Relaxed structures from a DFT study of interstitial H near the interface of SiO2 on Si(001) (model 2)

They can include metastable forms and reference structures, such as a clean host or a free molecule. Learned potentials proposed many of the starting structures, and made any amorphous part.

A periodic cell (H7O84Si167, charge -1), relaxed in r2SCAN:
258
Lattice="12.1738 0 0 0 12.1738 0 0.0833 -0.0539 29.9199" pbc="T T T"
H 12.077 8.146 0.051
Si 8.987 6.924 0.192
Si 6.981 10.74 0.559
Si 4.018 5.25 0.693
O 7.797 7.933 0.671
Si 0.898 0.409 0.84
O 8.533 5.581 0.979
Si 9.994 3.002 1.128
O 3.82 6.808 1.082
Si 11.099 7.737 1.075
H 3.474 1.224 1.201
Si 4.86 1.756 1.242
Si 12.125 4.09 1.22
O 2.01 11.426 1.172
Si 10.873 11.638 1.276
O 2.96 9.106 1.913
Si 7.277 8.836 1.952
Si 6.114 0.055 2.226
Si 1.089 2.343 2.306
Si 8.683 4.59 2.268
Si 4.694 3.762 2.384
Si 3.503 7.652 2.438
Si 9.887 1.139 2.511
Si 12.007 6.066 2.461
Si 10.965 9.638 2.463
Si 2.482 10.568 2.479
Si 5.558 7.994 3.524
Si 6.693 4.267 3.558
Si 9.006 9.179 3.626
Si 4.328 11.497 3.633
Si 7.895 0.653 3.654
Si 2.919 3.003 3.691
Si 1.753 6.67 3.71
Si 10.244 5.454 3.838
Si 0.601 10.212 3.838
Si 11.618 1.809 3.891
Si 6.102 6.124 4.915
Si 3.651 1.165 4.988
Si 7.282 2.473 5.006
Si 4.918 9.712 5.029
Si 8.471 10.984 5.026
Si 2.364 4.838 5.061
Si 9.618 7.348 5.056
Si 0.028 12.102 5.138
Si 10.95 3.654 5.173
Si 1.199 8.424 5.178
Si 4.266 5.476 6.32
Si 1.876 0.556 6.429
Si 5.465 1.826 6.363
Si 9.091 3.03 6.437
Si 7.838 6.699 6.415
Si 11.483 7.882 6.443
Si 3.084 9.088 6.412
Si 6.688 10.353 6.415
Si 10.317 11.534 6.411
Si 0.598 4.266 6.5
Si 6.087 0.009 7.746
Si 4.868 3.658 7.728
Si 9.73 1.19 7.769
Si 1.24 2.395 7.782
Si 8.488 4.871 7.775
Si 12.13 6.087 7.829
Si 3.667 7.269 7.756
Si 7.269 8.527 7.777
Si 10.93 9.725 7.787
Si 2.475 10.915 7.783
Si 7.917 0.578 9.117
Si 11.577 1.773 9.128
Si 3.06 3.033 9.127
Si 6.679 4.248 9.135
Si 1.824 6.711 9.129
Si 5.457 7.914 9.139
Si 9.106 9.112 9.127
Si 0.615 10.328 9.121
Si 4.289 11.566 9.127
Si 10.31 5.455 9.164
Si 3.672 1.198 10.5
Si 7.294 2.388 10.469
Si 10.945 3.597 10.473
Si 2.443 4.875 10.465
Si 6.099 6.103 10.485
Si 9.726 7.313 10.497
Si 1.226 8.533 10.512
Si 4.877 9.755 10.497
Si 8.536 10.938 10.49
Si 12.198 12.129 10.518
Si 9.12 2.958 11.822
Si 0.606 4.249 11.795
Si 4.276 5.488 11.824
Si 6.715 10.354 11.841
Si 1.867 0.558 11.881
Si 5.497 1.784 11.868
Si 7.913 6.73 11.862
Si 11.548 7.934 11.856
Si 3.05 9.185 11.866
Si 10.369 11.494 11.875
Si 1.264 2.438 13.137
Si 8.51 4.827 13.099
Si 12.136 6.073 13.136
Si 3.698 7.346 13.15
Si 9.722 1.129 13.21
Si 4.924 3.659 13.166
Si 7.367 8.598 13.238
Si 10.989 9.711 13.328
Si 6.069 12.114 13.252
Si 2.444 10.935 13.355
Si 11.613 1.787 14.44
Si 1.812 6.751 14.386
Si 3.11 3.034 14.483
Si 6.752 4.266 14.533
Si 10.285 5.43 14.466
Si 5.532 7.957 14.527
Si 7.893 0.512 14.606
Si 9.155 9.165 14.728
Si 4.313 11.473 14.723
Si 0.608 10.33 14.77
Si 2.585 4.988 15.665
Si 7.434 2.447 15.85
Si 10.993 3.598 15.758
Si 6.365 6.196 15.83
Si 3.747 1.26 15.9
Si 9.421 7.105 15.892
Si 12.173 0.135 16.001
Si 1.165 8.343 16.006
Si 4.89 9.569 16.136
Si 8.527 10.998 16.18
O 7.884 6.644 16.442
Si 0.659 4.461 16.895
Si 4.236 6.03 17.044
Si 1.889 0.853 17.24
Si 5.602 1.987 17.192
Si 9.38 2.628 17.19
Si 11.502 7.248 17.176
Si 10.142 0.308 17.269
Si 3.231 8.224 17.313
O 12.168 5.809 17.582
Si 6.784 9.969 17.563
O 5.31 3.331 18.058
H 2.232 11.932 18.186
O 6.057 0.86 18.259
Si 1.536 2.911 18.364
O 9.125 3.419 18.62
O 11.336 7.957 18.617
Si 4.27 4.39 18.711
O 3.021 8.522 18.916
O 2.889 3.58 19.021
Si 6.07 11.625 19.041
O 10.038 10.174 19.068
Si 7.281 8.409 19.393
Si 10.567 11.668 19.415
O 0.45 2.549 19.498
O 6.288 7.107 19.47
O 8.849 7.937 19.54
Si 10.293 8.678 19.597
O 4.587 11.385 19.651
O 12.128 11.708 19.884
O 4.894 4.929 20.098
Si 8.984 3.243 20.243
O 7.126 11.722 20.267
O 8.001 1.987 20.51
Si 2.984 8.328 20.533
H 6.957 9.216 20.591
O 9.703 0.01 20.685
Si 5.435 6.351 20.657
O 2.389 0.034 20.816
O 10.441 2.888 20.823
Si 8.191 0.479 21.048
Si 12.033 2.756 20.986
O 8.335 4.521 20.983
O 4.125 7.262 20.996
O 1.491 7.937 21.001
O 11.055 8.819 21.003
Si 3.708 11.278 21.003
Si 0.812 -0.016 21.202
O 3.307 9.739 21.229
O 0.535 4.056 21.634
O 0.275 1.399 21.77
O 11.663 6.483 21.759
Si 12.227 7.978 21.763
O 6.4 6.024 21.91
Si 7.472 4.85 22.347
O 0.678 11.057 22.349
O 4.595 11.713 22.268
H 7.987 0.363 22.493
Si 11.997 5.151 22.615
O 6.65 3.491 22.748
O 10.69 4.478 23.169
O 0.159 8.696 23.221
O 8.341 5.31 23.609
Si 12.228 10.272 23.6
O 5.05 1.596 23.718
O 0.929 5.672 23.679
Si 4.641 0.047 23.799
O 10.711 10.797 23.825
Si 6.157 2.714 24.079
Si 9.698 4.896 24.536
O 3.178 11.978 24.462
O 5.723 11.419 24.677
O 7.377 1.966 24.833
H 10.631 6.035 24.806
O 8.203 10.64 24.814
O 9.685 3.238 24.888
O 5.459 6.379 24.936
O 0.968 10.573 24.912
O 5.402 3.769 25.037
O 3.101 5.191 24.957
O 6.297 8.878 24.985
Si 1.503 5.358 25.131
Si 9.712 11.152 25.056
O 9.637 0.58 25.274
Si 6.723 10.383 25.386
Si 8.876 2.021 25.479
Si 4.616 5.097 25.457
Si 2.402 11.035 25.517
O 0.851 3.946 25.627
Si 5.989 7.577 25.883
O 3.307 9.745 25.89
O 9.027 5.262 26.115
O 1.189 6.604 26.137
O 10.3 10.235 26.254
O 2.841 2.451 26.486
O 7.289 7.176 26.735
Si 1.309 2.885 26.759
O 0.394 1.523 26.85
O 4.802 7.898 26.941
O 2.158 11.781 26.931
O 6.642 10.523 27.023
O 8.687 2.218 27.076
H 3.558 2.593 27.114
O 4.599 5.122 27.083
Si 8.192 5.926 27.257
Si 3.681 8.987 27.281
Si 1.024 7.405 27.532
O 11.954 8.481 27.488
Si 11.1 9.87 27.589
Si 0.882 0.216 27.705
O 7.176 4.782 27.843
O 2.356 8.278 27.879
O 12.019 11.17 27.916
O 5.305 2.885 28.09
Si 5.638 4.487 28.136
O 1.136 3.648 28.162
O 5.421 0.265 28.295
O 4.364 10.021 28.347
Si 5.774 10.843 28.377
O 9.231 0.149 28.542
O 9.049 6.54 28.529
Si 8.795 1.713 28.569
O 0.856 6.253 28.684
O 9.972 9.781 28.781
Si 5.777 1.658 29.048
O 1.246 0.748 29.198
O 7.367 1.794 29.327
Si 1.226 4.775 29.287
O 9.789 2.636 29.453
O 5.349 5.107 29.596
Si 9.351 11.08 29.604
O 2.761 4.731 29.841

A periodic cell (H7O84Si167, charge -1), relaxed in r2SCAN:
258
Lattice="12.1738 0 0 0 12.1738 0 0.0833 -0.0539 29.9199" pbc="T T T"
H 12.172 8.21 0.106
Si 9.082 6.991 0.185
Si 6.974 10.777 0.539
Si 4.129 5.279 0.577
O 7.874 7.987 0.647
Si 0.921 0.418 0.827
O 8.616 5.636 0.945
O 3.868 6.82 1.023
H 3.52 1.268 1.133
Si 10.041 3.029 1.08
Si 11.174 7.778 1.098
Si 4.909 1.797 1.188
Si 0.011 4.11 1.219
O 2.029 11.433 1.163
Si 10.886 11.66 1.264
Si 7.313 8.87 1.926
O 2.986 9.111 1.893
Si 6.13 0.091 2.206
Si 8.73 4.622 2.222
Si 1.124 2.351 2.299
Si 4.739 3.804 2.32
Si 3.544 7.649 2.388
Si 9.911 1.175 2.486
Si 12.046 6.079 2.468
Si 10.989 9.674 2.473
Si 2.51 10.572 2.464
Si 6.73 4.291 3.517
Si 5.588 8.006 3.492
Si 7.918 0.678 3.633
Si 9.025 9.202 3.62
Si 4.351 11.518 3.614
Si 2.969 3.034 3.651
Si 1.798 6.683 3.692
Si 10.269 5.468 3.825
Si 0.632 10.232 3.836
Si 11.642 1.826 3.877
Si 6.128 6.137 4.891
Si 3.675 1.189 4.964
Si 7.304 2.497 4.982
Si 2.395 4.848 5.043
Si 9.635 7.362 5.044
Si 4.939 9.723 5.004
Si 8.487 11.008 5.015
Si 0.046 12.12 5.132
Si 10.971 3.667 5.162
Si 1.224 8.434 5.164
Si 5.486 1.843 6.345
Si 4.292 5.489 6.305
Si 1.896 0.58 6.413
Si 9.108 3.044 6.425
Si 7.854 6.712 6.404
Si 11.502 7.893 6.43
Si 3.106 9.102 6.399
Si 6.702 10.366 6.402
Si 10.332 11.549 6.404
Si 0.622 4.281 6.484
Si 6.095 0.021 7.735
Si 4.883 3.669 7.716
Si 3.683 7.28 7.745
Si 9.737 1.203 7.762
Si 1.252 2.409 7.773
Si 8.501 4.882 7.766
Si 12.146 6.096 7.818
Si 7.28 8.539 7.769
Si 10.94 9.736 7.78
Si 2.487 10.931 7.769
Si 7.921 0.588 9.112
Si 11.586 1.785 9.119
Si 3.071 3.044 9.119
Si 6.691 4.254 9.127
Si 1.837 6.72 9.123
Si 5.468 7.922 9.135
Si 9.112 9.124 9.126
Si 0.626 10.339 9.113
Si 4.294 11.578 9.122
Si 10.323 5.465 9.156
Si 3.672 1.209 10.497
Si 7.293 2.393 10.47
Si 10.948 3.603 10.469
Si 2.446 4.879 10.462
Si 6.104 6.103 10.48
Si 9.732 7.32 10.494
Si 1.23 8.541 10.508
Si 4.874 9.762 10.494
Si 8.531 10.95 10.493
Si 12.2 12.139 10.512
Si 9.123 2.96 11.819
Si 0.607 4.251 11.796
Si 4.281 5.483 11.822
Si 6.702 10.369 11.847
Si 1.864 0.569 11.88
Si 5.49 1.793 11.873
Si 7.918 6.729 11.856
Si 11.552 7.939 11.859
Si 3.049 9.188 11.871
Si 10.37 11.505 11.875
Si 8.509 4.824 13.1
Si 12.131 6.07 13.14
Si 3.695 7.335 13.146
Si 9.72 1.135 13.218
Si 1.255 2.442 13.15
Si 4.91 3.658 13.184
Si 7.359 8.599 13.223
Si 10.987 9.722 13.329
Si 6.043 12.128 13.271
Si 2.438 10.946 13.354
Si 1.813 6.733 14.388
Si 11.606 1.791 14.464
Si 3.09 3.037 14.511
Si 6.751 4.263 14.537
Si 10.28 5.418 14.476
Si 5.527 7.956 14.515
Si 7.881 0.513 14.608
Si 9.143 9.162 14.71
Si 0.608 10.344 14.774
Si 4.276 11.499 14.756
Si 2.55 4.978 15.708
Si 10.978 3.592 15.797
Si 6.36 6.199 15.823
Si 7.414 2.439 15.863
Si 9.412 7.108 15.876
Si 12.155 0.137 16.032
Si 3.675 1.279 15.97
Si 1.178 8.347 15.98
Si 4.874 9.566 16.12
Si 8.491 10.974 16.169
O 7.877 6.65 16.438
Si 0.617 4.478 16.972
Si 4.234 6.026 17.047
Si 11.501 7.291 17.128
Si 5.579 1.978 17.204
Si 9.361 2.59 17.212
Si 10.107 0.252 17.271
Si 3.232 8.224 17.304
Si 1.803 0.906 17.354
O 12.129 5.855 17.61
Si 6.755 9.943 17.559
O 5.326 3.322 18.084
O 6.05 0.835 18.249
H 2.177 11.948 18.241
Si 1.469 2.989 18.533
O 11.354 8.115 18.511
O 9.15 3.36 18.667
Si 4.285 4.391 18.717
O 3.048 8.55 18.905
O 2.904 3.595 19.04
Si 6.038 11.601 19.035
O 9.893 10.135 19.25
O 8.855 7.8 19.391
Si 7.303 8.357 19.352
Si 10.491 11.628 19.432
O 6.263 7.102 19.492
Si 10.255 8.605 19.569
O 4.548 11.395 19.644
O 0.498 2.89 19.823
O 12.07 11.649 19.849
O 4.898 4.918 20.111
Si 8.921 3.201 20.275
O 7.095 11.683 20.263
O 7.908 1.968 20.516
Si 2.985 8.336 20.518
H 7.112 9.175 20.571
O 9.668 0.072 20.683
Si 5.409 6.344 20.677
O 2.327 -0.005 20.813
O 1.474 7.944 20.928
O 10.337 2.87 20.975
O 8.271 4.49 21
O 4.098 7.253 20.995
O 10.978 8.544 20.998
Si 3.68 11.28 21.005
Si 8.133 0.461 21.052
Si 11.916 2.71 21.236
O 3.311 9.733 21.242
Si 0.753 12.053 21.182
Si 0.073 7.851 21.736
O 0.157 1.25 21.786
O 11.875 6.289 21.813
O 6.37 5.999 21.929
O 0.177 3.776 22.343
Si 7.375 4.784 22.347
O 0.631 10.901 22.277
O 4.561 11.77 22.253
H 7.939 0.328 22.494
O 6.642 3.408 22.795
Si 12.121 5.226 22.998
O 0.139 8.568 23.195
O 8.314 5.242 23.59
Si 12.216 10.147 23.567
Si 4.606 0.032 23.812
O 5.002 1.587 23.819
H 4.297 4.749 23.767
O 1.275 5.676 23.781
O 10.696 10.662 23.793
O 10.88 5.302 24.013
Si 6.183 2.635 24.163
O 3.132 11.936 24.438
Si 9.49 4.787 24.62
O 5.69 11.363 24.643
O 9.601 3.168 24.702
O 7.427 1.748 24.76
O 5.498 6.465 24.806
O 8.201 10.693 24.82
O 0.961 10.476 24.859
O 6.383 8.865 25.031
Si 9.741 11.086 25.036
O 9.774 0.531 25.208
Si 4.696 5.052 25.191
O 5.716 3.684 25.27
Si 1.559 5.37 25.343
Si 8.903 1.891 25.405
Si 6.724 10.384 25.392
Si 2.373 10.979 25.492
O 0.787 3.949 25.662
O 3.087 5.188 25.678
Si 6.012 7.53 25.881
O 3.311 9.719 25.868
O 9.277 5.431 26.091
O 0.966 6.637 26.188
O 10.311 10.187 26.251
O 2.766 2.317 26.597
O 7.358 7.122 26.698
Si 1.264 2.882 26.785
H 3.536 2.851 26.815
O 0.345 1.524 26.869
O 5.054 5.297 26.907
O 2.081 11.726 26.89
O 8.814 2.214 26.987
O 4.882 7.951 26.969
O 6.649 10.583 27.021
Si 8.317 5.974 27.284
Si 3.712 8.988 27.268
Si 1.013 7.432 27.589
O 11.959 8.521 27.596
Si 11.079 9.884 27.625
Si 0.859 0.216 27.701
O 7.461 4.734 27.89
O 2.385 8.267 27.854
O 11.963 11.205 27.942
O 5.416 2.967 28.038
Si 5.846 4.55 28.029
O 1.088 3.676 28.175
O 5.419 0.319 28.273
O 4.348 10.073 28.321
Si 5.757 10.896 28.359
O 9.272 0.166 28.508
Si 8.855 1.734 28.509
O 9.189 6.635 28.506
O 0.905 6.286 28.756
O 9.929 9.796 28.791
Si 5.819 1.725 28.984
O 1.269 0.742 29.184
O 7.421 1.812 29.24
Si 1.299 4.791 29.294
O 9.842 2.659 29.401
O 5.478 5.167 29.503
Si 9.341 11.117 29.6
O 2.868 4.729 29.741

A periodic cell (H7O84Si167, charge +1), relaxed in r2SCAN:
258
Lattice="12.1738 0 0 0 12.1738 0 0.0833 -0.0539 29.9199" pbc="T T T"
H 12.14 8.186 0.061
Si 9.076 6.956 0.204
Si 7.019 10.75 0.533
Si 4.117 5.258 0.674
O 7.862 7.941 0.665
Si 0.944 0.402 0.799
O 8.612 5.584 0.93
H 3.531 1.236 1.135
Si 10.063 3.01 1.077
O 3.885 6.81 1.068
Si 11.173 7.759 1.089
O 2.053 11.424 1.15
Si 4.917 1.766 1.223
Si 0.027 4.099 1.215
Si 10.913 11.643 1.245
Si 7.322 8.851 1.937
O 2.996 9.106 1.899
Si 6.153 0.058 2.212
Si 8.741 4.593 2.227
Si 1.14 2.334 2.285
Si 4.743 3.765 2.374
Si 3.552 7.657 2.423
Si 9.93 1.152 2.472
Si 12.061 6.071 2.462
Si 11.002 9.66 2.462
Si 2.521 10.571 2.462
Si 6.747 4.279 3.534
Si 5.6 8.01 3.513
Si 7.939 0.666 3.631
Si 9.04 9.196 3.619
Si 4.361 11.506 3.62
Si 2.96 3.009 3.676
Si 1.802 6.681 3.706
Si 10.281 5.461 3.82
Si 0.641 10.229 3.831
Si 11.656 1.814 3.866
Si 6.143 6.134 4.897
Si 3.684 1.173 4.979
Si 7.319 2.483 4.987
Si 9.649 7.356 5.042
Si 4.95 9.725 5.021
Si 8.501 11.002 5.018
Si 2.401 4.843 5.051
Si 0.056 12.114 5.131
Si 10.983 3.657 5.153
Si 1.232 8.438 5.171
Si 5.498 1.837 6.35
Si 4.304 5.488 6.305
Si 1.901 0.574 6.423
Si 9.122 3.039 6.423
Si 7.869 6.713 6.406
Si 11.51 7.895 6.434
Si 3.114 9.106 6.409
Si 6.715 10.373 6.41
Si 10.342 11.549 6.407
Si 0.626 4.277 6.484
Si 6.107 0.025 7.748
Si 4.899 3.671 7.713
Si 3.697 7.28 7.744
Si 9.743 1.202 7.768
Si 1.258 2.411 7.777
Si 8.517 4.881 7.762
Si 12.157 6.096 7.818
Si 7.292 8.543 7.769
Si 10.947 9.737 7.783
Si 2.5 10.935 7.782
Si 7.928 0.599 9.128
Si 11.584 1.799 9.123
Si 3.086 3.048 9.11
Si 6.707 4.257 9.124
Si 1.851 6.719 9.119
Si 5.479 7.927 9.135
Si 9.116 9.137 9.13
Si 0.632 10.346 9.113
Si 4.307 11.59 9.138
Si 10.333 5.472 9.155
Si 3.691 1.234 10.506
Si 7.302 2.409 10.485
Si 10.946 3.618 10.481
Si 2.473 4.883 10.456
Si 6.119 6.105 10.472
Si 9.733 7.328 10.486
Si 1.249 8.544 10.496
Si 4.887 9.764 10.499
Si 8.531 10.957 10.508
Si 0.037 12.152 10.503
Si 9.119 2.992 11.848
Si 0.63 4.246 11.78
Si 4.307 5.481 11.822
Si 11.556 7.957 11.833
Si 1.869 0.592 11.865
Si 5.504 1.824 11.898
Si 7.925 6.737 11.856
Si 3.058 9.19 11.871
Si 6.703 10.37 11.871
Si 10.372 11.552 11.868
Si 8.478 4.856 13.141
Si 12.176 6.095 13.09
Si 3.733 7.336 13.133
Si 9.733 1.173 13.239
Si 1.264 2.451 13.156
Si 4.944 3.693 13.231
Si 7.353 8.578 13.237
Si 11.035 9.758 13.289
Si 2.451 10.975 13.323
Si 6.045 12.144 13.276
Si 10.322 5.38 14.445
Si 1.839 6.745 14.357
Si 11.617 1.837 14.495
Si 3.103 3.036 14.513
Si 7.882 0.544 14.604
Si 5.528 7.946 14.556
Si 6.757 4.322 14.653
Si 9.147 9.248 14.665
Si 4.263 11.523 14.747
Si 0.627 10.41 14.75
Si 10.01 7.318 15.622
Si 2.453 4.951 15.68
Si 7.392 2.435 15.905
Si 10.971 3.617 15.874
Si 1.344 8.445 15.895
Si 12.159 0.171 16.048
Si 3.663 1.281 15.986
Si 6.122 6.19 16.002
Si 4.887 9.608 16.099
Si 8.505 11.018 16.161
Si 0.604 4.522 17.032
Si 4.031 5.982 17.067
O 7.296 6.712 17.101
Si 11.794 7.426 17.111
Si 5.56 1.929 17.242
Si 9.335 2.579 17.24
Si 10.116 0.256 17.289
Si 3.272 8.265 17.309
Si 1.794 0.937 17.378
Si 6.782 9.937 17.5
O 0.087 5.97 17.677
O 5.27 3.267 18.125
O 6.033 0.75 18.255
H 2.158 11.977 18.265
Si 7.357 7.756 18.387
O 11.401 8.344 18.37
Si 1.448 3.014 18.583
O 9.113 3.331 18.699
Si 4.251 4.366 18.742
O 2.979 8.593 18.888
O 8.877 7.705 19.013
O 2.876 3.596 19.149
Si 6.037 11.518 19.057
O 9.75 10.127 19.269
Si 10.187 8.593 19.407
Si 10.436 11.588 19.446
O 6.292 7.253 19.513
O 4.534 11.284 19.623
O 0.423 2.915 19.83
O 12.017 11.568 19.857
O 4.965 4.971 20.053
Si 8.868 3.166 20.301
O 7.071 11.612 20.302
O 7.85 1.935 20.548
Si 2.911 8.325 20.492
Si 5.42 6.418 20.621
O 9.635 0.068 20.692
O 2.302 -0.032 20.762
O 4.061 7.257 20.927
O 1.398 7.894 20.877
O 10.853 8.4 20.85
O 10.277 2.849 21.022
O 8.21 4.476 20.99
Si 3.64 11.233 20.974
Si 8.097 0.424 21.073
Si 11.862 2.687 21.249
Si 0.73 12.019 21.157
O 3.222 9.704 21.258
Si 12.138 7.796 21.64
O 0.133 1.22 21.75
O 11.776 6.229 21.743
H 7.542 9.33 21.692
O 6.33 6.046 21.915
H 7.623 8.741 22.139
O 4.542 11.739 22.204
Si 7.312 4.804 22.319
O 0.649 10.887 22.275
O 0.122 3.737 22.378
H 7.907 0.297 22.518
O 6.523 3.45 22.761
Si 12.024 5.212 22.961
O 12.172 8.55 23.084
Si 12.188 10.115 23.527
O 8.232 5.226 23.587
O 1.157 5.747 23.721
Si 4.573 0 23.76
O 4.938 1.569 23.763
O 10.698 10.709 23.774
O 10.804 5.297 23.998
Si 6.086 2.64 24.102
O 3.109 11.868 24.382
Si 9.419 4.784 24.61
O 5.69 11.384 24.602
O 9.541 3.169 24.713
O 7.324 1.846 24.8
O 0.963 10.36 24.824
O 8.191 10.636 24.761
O 3.235 5.207 25.037
O 5.61 6.339 24.966
O 6.313 8.869 24.951
Si 9.716 11.082 25.01
O 5.478 3.724 25.123
O 9.661 0.528 25.198
Si 1.65 5.389 25.203
Si 6.711 10.386 25.337
Si 8.827 1.904 25.42
Si 2.361 10.915 25.45
Si 4.742 5.09 25.522
O 0.97 3.967 25.628
Si 6.048 7.594 25.889
O 3.32 9.678 25.862
O 9.206 5.451 26.072
O 1.268 6.62 26.187
O 10.296 10.174 26.214
O 2.908 2.409 26.557
O 7.387 7.245 26.724
O 0.44 1.546 26.822
Si 1.38 2.89 26.776
O 2.098 11.707 26.83
O 4.862 7.9 26.944
O 8.76 2.214 27.004
O 6.654 10.546 26.967
O 4.73 5.167 27.138
H 3.63 2.641 27.151
Si 8.284 6.022 27.275
Si 3.727 8.988 27.279
O 12.005 8.495 27.493
Si 1.083 7.428 27.582
Si 11.11 9.864 27.565
Si 0.89 0.208 27.654
O 7.312 4.812 27.766
O 2.417 8.293 27.922
O 11.979 11.203 27.858
O 5.432 2.921 28.086
O 1.173 3.673 28.16
Si 5.778 4.511 28.164
O 5.491 0.297 28.267
O 4.401 10.059 28.307
Si 5.817 10.869 28.346
O 9.281 0.146 28.488
Si 8.873 1.715 28.522
O 9.161 6.591 28.519
O 0.915 6.27 28.723
O 9.984 9.774 28.755
Si 5.862 1.675 29.041
O 1.296 0.71 29.146
O 7.457 1.813 29.291
Si 1.32 4.787 29.297
O 9.875 2.645 29.388
O 5.506 5.126 29.626
Si 9.385 11.088 29.576
O 2.887 4.739 29.765
